With scalar-relativistic ωB97M-V, we obtain for the Au–Bi pair (neutral atoms, isolated) (lowest electronic state found, head-on collision, vs. center-of-mass energy) (remark: not checked against measurements; lacks spin-orbit coupling, which matters here) a r_min at 1 eV of 2.082 angstrom, a r_min at 3 eV of 1.989 angstrom, a r_min at 10 eV of 1.813 angstrom, a r_min at 30 eV of 1.596 angstrom and a r_min at 100 eV of 1.328 angstrom.

Calculations on cyclo[C(CH2)CCHCHCH] adsorbed on Pt(111) with rev-vdW-DF2 (remark: this method missed its lab check) yield an energy of formation from CH4(g) and H2(g) of 5.77 eV.

Calculations on 1L-WSSe on 1L-WSe2 (AbA/BaB, S-W-Se bottom to top) (registry given bottom first, anions in caps, strained to a shared lattice constant a) with r2SCAN+rVV10 (remark: not checked against measurements) yield an interlayer separation measured between the facing planes of atoms of 3.190 angstrom, an electrostatic potential jump from the vacuum below to the vacuum above of 646.9 mV, a frequency of the shearing vibration between rigid layers of 15.2 cm^-1, a rigid-layer compressional mode frequency of 27.2 cm^-1 and an interlayer charge transfer (electrons moved from the lower to the upper layer) of 1.85 ×10¹² cm⁻².

Calculations on Al on In's site in bixbyite In2O3 (space group Ia-3) (charge +1, spin 1/2, on the In site with 6 O at a mean 2.19 Å, about C2 symmetry, nucleus: Al with 6 O at 1.93 to 2.00 Å, part of the defect, 1.93 Å from the atom with the most spin) with PBEsol on HSE06 geometries (remark: the sign means little, as η is near 1) yield a ²⁷Al quadrupolar coupling constant of 2.50 MHz.

With CCSD(T)//ωB97X-D3(BJ), we obtain for the gas-phase ion-pair dissociation e⁻ + ZrHCl2 → ZrHCl⁺ + Cl⁻ + e⁻ (remark: not checked against measurements) a thermodynamic threshold energy at 0 K of 8.89 eV.

Calculations on Si-Ge bond breaking by HF(aq) plus H3O⁺(aq) in SiGe modeled as a Si(GeH3)(OH)2-GeH3 cluster (3 extra explicit H2O, [preassociated etchant] = 1 M, associative mechanism) with LC-ωPBE-D3(BJ)/SMD//B3LYP-D4 (remark: this method missed its lab check; the change with temperature is unreliable; ωB97M-V's barriers for Ge and SiGe are far above those from measured etch rates) yield a log10(k_Eyring/s⁻¹) per bond at 80 °C with 1 mol/L pre-associated etchant of -3.1.

Calculations on hexagonal AlHfNi (space group P-62m, No. 189) (r2SCAN lattice parameters and atomic positions) with HSE06 + Boltzmann transport with a constant relaxation time (remark: the same calculation in r2SCAN missed its lab check on Hall coefficients for a constant mean free path; so anisotropic that a polycrystal's value can lie far from the mean) yield an ordinary Hall coefficient R_0 at 295 K in a weak field parallel to a (negative for electron-like carriers) of -0.146 ×10⁻¹⁰ m³/C, a R_H (ordinary, B → 0, B ∥ c, T = 295 K, negative if electron-like) of 53.7 ×10⁻¹⁰ m³/C and an ordinary R_H at 295 K (low-field limit, directional average, negative if electron-like) of 17.8 ×10⁻¹⁰ m³/C.

Calculations on the reaction In(C2H5)2* + F* + C2H6(g) → In(C2H5)3* + HF(g) at a top In atom (originally bonded to 6 F) on InF3(01-12) (1.17 nm² cell) with rev-vdW-DF2//r2SCAN+rVV10 (remark: not checked against measurements; a ligand is more a radical than an anion; a state may be metastable; electrons also move or pair; its electronic state is in doubt) yield a reaction energy of the ligand's uptake of 2.84 eV.